First-principles data

crystal  symmetry  case  theory  remark  result
first transition state in the aqueous oxidation of the Ge-Si bond of GeH(SiH3)F-SiH3 (a cluster model of SiGe) by peracetic acid  -  3 further explicit waters, etchant at 1 mol/L, multistep oxidation; at this point: Si-O forms and 3 H transfers  ωB97M-V/SMD//B3LYP-D4  -  Ge-Si Wiberg bond order (bond to the leaving group) 0.89; intrinsic atomic orbital partial charge on the central germanium atom 0.47 e; net atomic charge of the leaving Si from IAO population analysis 0.58 e
Zr2CS MAX phase  P63/mmc, #194  r2SCAN structure  r2SCAN + Boltzmann transport with a constant mean free path  this method missed its lab check; so anisotropic that a polycrystal's value can lie far from the mean  apparent carrier concentration from the magnitude of the mean Hall coefficient at 295 K 0.347 ×10²² cm⁻³; Hall mobility at 295 K divided by the mean free path in nm 6.15 cm²/Vs
clean TiN(100) versus NH2/NH-terminated amorphous Si3N4 (4.3 and 4.3 nm⁻², respectively)  -  initial uptake of bis(ethylcyclopentadienyl)ruthenium after the inhibitor butyltrihydroxysilane (100 Pa; a layer with a one-molecule gap in each cell wherever it stays), precursor at 10 Pa  transition-state theory on r2SCAN+rVV10 (no better than guessing on published processes)  this method missed its lab check on sticking probabilities; first steps on ideal surfaces, not a film's selectivity; one patch of a glass that a learned potential made; the limits are for a further step that takes 1 s or no time; the slab has a lower form; this approach missed its lab check on selectivity; uptake on Si3N4 may be too high; uptake on TiN(100) may be too low  lower bound of log10 of the TiN(100)-to-Si3N4 uptake-rate ratio at 150 °C -51.8; log10(r_TiN(100)/r_Si3N4) upper bound (150 °C) -49.2
surface reaction Mo(C6H6)(CO)3_ads → Mo(C6H6)(CO)2_ads + CO_ads on Mo(110) with an O precoverage of 11.4 × 10¹⁴ atoms/cm²  -  1.75 nm² cell  harmonic transition-state theory on rev-vdW-DF2  this method missed its lab check on clean surfaces' barriers; the layer rearranges into a higher form than its reference, and a lower one may exist; the layer has a lower arrangement that the search missed  log10(k_1/s⁻¹), forward step, T = 200 °C 8.9; log10(k_1/s⁻¹), forward step, T = 300 °C 9.6; log10(k_1/s⁻¹), forward step, T = 400 °C 10.0; 300 °C reverse rate constant per site at unit coverages, log10(k/s⁻¹) 0.5
interstitial H in amorphous In-Zn oxide (In:Zn = 1:3)  -  mean over sites, Fermi level at the conduction band minimum, against ½H2  DFT (r2SCAN)  a learned potential made the glass; not checked against measurements  charged-state formation energy (q = +1) -1.02 eV
a single F adatom on Ni(111)  -  -  transition-state theory on RPBE  the same calculation in r2SCAN+rVV10 missed its lab check on barriers  jump rate per path along the easiest diffusion direction at 25 °C 4.9e+10 s⁻¹; jump rate per path along the easiest diffusion direction at 100 °C 1.2e+11 s⁻¹
fifth transition state in the aqueous cleavage of the Si-N bond of SiF3-N(SiH3)2 (a cluster model of silicon nitride) by H2SO4  -  3 further explicit waters, etchant at 1 mol/L, its parts already together, associative path; at this point: Si-N breaks  B3LYP-D4/C-PCM  -  interatomic distance r(Si-N) for the bond to the departing group 2.884 Å; imag. freq. (abs. value) 52 cm-1
reactant complex (RC) for the insertion reaction AlCl3 + SiCl2 → Al(SiCl3)Cl2 in the gas phase  -  singlet  PW6B95-D3(BJ)//ωB97X-D3(BJ)  not checked against measurements  ΔH(298 K) relative to separated reactants -91.7 kJ mol⁻¹
TaI5···SiH3N(CH3)2 reactant complex on the gas-phase ligand-exchange pathway to Ta(N(CH3)2)I4 + SiH3I  -  singlet  ωB97X-D3(BJ)  -  relative entropy at 298 K and 1 bar (vs. separated reactants) -202.4 J/(mol K); Hirshfeld partial charge summed over the first reactant's atoms -0.10 e
cubic Laves phase Al2La  Fd-3m, #227  -  DFT (r2SCAN)  not checked against measurements  La s-state weight in the summed PDOS at E_F 2 %; La p contribution to the projected density of states at the Fermi level 3 %; La-d fraction of the projected DOS at the Fermi energy 43 %; La-f fraction of the projected DOS at the Fermi energy 5 %; Al s-state weight in the summed PDOS at E_F 3 %; Al p contribution to the projected density of states at the Fermi level 43 %
CH2CC adsorbed on Al-terminated RuAl(100) precovered with 1.9 tmm per nm²  -  1.07 nm² cell, tmm: trimethylenemethane  r2SCAN+rVV10//rev-vdW-DF2  the same calculation in rev-vdW-DF2 missed its lab check on clean surfaces  reaction energy of formation from gaseous CH4 and gaseous H2 4.85 eV; E_ads − E_ads(clean surface), positive if weaker -0.05 eV
gaseous MoI5  -  name: molybdenum pentaiodide  binary-encounter-Bethe (BEB) theory on Hartree-Fock orbitals with an ωB97M-V threshold  not checked against measurements; Hartree-Fock's electronic state may differ from DFT's  Maxwellian electron-impact ionization rate coefficient at T_e = 2 eV 1.6e-15 m³/s; Maxwellian electron-impact ionization rate coefficient at T_e = 3 eV 1.1e-14 m³/s; Maxwellian electron-impact ionization rate coefficient at T_e = 5 eV 6.2e-14 m³/s; Maxwellian electron-impact ionization rate coefficient at T_e = 10 eV 2.6e-13 m³/s